Computed values

r2SCAN+rVV10 run on bare RuAl(110) surface, Cl atom (bonded to Al and 2 Ru of the surface) of reacted SiH2Cl2 (split into ClSi (on Ru), 2 × H (on Ru) and Cl (on Al and Ru)), at a coverage of 1.00/nm² (remark: other products may be lower) finished: bond length Cl-Al (to the surface) = 2.43 Å, shortest bond length Cl-Ru (to the surface) = 2.47 Å, longest bond length Cl-Ru (to the surface) = 2.48 Å, height above the adsorbate-free surface's top heavy atom = 1.9 Å
r2SCAN+rVV10 run on (2×2)-O_fcc/Ir(111) at θ_O = 0.25, Cl atom (bonded to Al; one of 2 alike) of intact adsorbed AlCl3, at a coverage of 0.98/nm² finished: bond length Cl-Al = 2.09 Å, height above the adsorbate-free surface's top heavy atom = 2.7 Å
r2SCAN+rVV10 run on p(2×2) asymmetric-dimer reconstruction of clean Si(100), Cl atom (bonded to Al, and to Si of the surface; one of 2 alike) of intact adsorbed AlCl3, at a coverage of 0.85/nm² finished: bond length Cl-Al = 2.30 Å, bond length Cl-Si (to the surface) = 2.38 Å, height above the adsorbate-free surface's top heavy atom = 1.8 Å
r2SCAN+rVV10 run on bare AlN(10-10) surface, Cl atom (bonded to Al of the surface) of reacted SiH2Cl2 (split into ClH2Si (on Al and N) and Cl (on Al)), at a coverage of 1.08/nm² (remark: other products may be lower) finished: bond length Cl-Al (to the surface) = 2.18 Å, height above the adsorbate-free surface's top heavy atom = 2.2 Å